Computed values

formula; symmetry; system; method; work function Φ [eV]
ordered Zr0.5Ti0.5Si2; F222, orthorhombic; (110) face, 8.5 Å film; GGA-PBE; 3.97